Computed values

Formula; Symmetry; Functional; Remark; Formation energy [eV/atom]
CuPt5; P-62m, #189; GGA-PBEsol; -; 0.01
AgCu7; Fm-3m, #225; r²SCAN; -; 0.07
CoGeRu3Si2Zr2; Amm2, #38; SCAN; doubtful: it includes the strain energy of another functional's geometry; -0.65
CdHg3S4; P-43m, #215; DFT-LDA; doubtful: it includes the strain energy of another functional's geometry; -0.37
VGe2; I4/mmm; r²SCAN; -; -0.08
AlAu3; I4/mmm, #139; vdW-DF; -; -0.17
Cu7In; Fm-3m, #225; DFT-LDA; -; 0.04
Co2NiSi5Ti; P3m1, #156; GGA-PBEsol; -; -0.58
As2In5NSb2; R3m, #160; GGA-PBEsol; -; 0.09
RbS4Sc2Tl; P-6m2, #187; GAM; -; -1.25
GaLa2Te; Cmcm, #63; N12; -; -1.07
AlBaCa2; Cmcm, #63; r2SCAN-L; doubtful: it includes the strain energy of another functional's geometry; -0.13
PtTaBr6; C2/m; r2SCAN+rVV10; -; -0.86
K2Na2PoSe; P4/nmm, #129; r²SCAN; -; -1.18
Ca5Se4Te; I4/m, #87; r²SCAN; -; -2.22
Cl4HK5; R-3m, #166; HSE; -; -1.69
ScZn3AlO6; R3m; GGA-PBEsol; -; -2.32
MoSeTe; P-1, #2; rev-vdW-DF2; -; -0.45
AuNi8CuSn2; P3m1; r2SCAN+rVV10; -; 0.02
Ba5Sn; P4/mmm, #123; HSE; doubtful: it includes the strain energy of another functional's geometry; -0.23
Ag5Si; P-62m; SCAN; doubtful: it includes the strain energy of another functional's geometry; 0.14
Mg8S3Se4Te; P4/mmm; HSE; doubtful: it includes the strain energy of another functional's geometry; -1.37
ZrAuF6; Fm-3m; LAK; doubtful: it includes the strain energy of another functional's geometry; -2.85
As2Na5Rb; Immm, #71; GGA-PBEsol; -; -0.35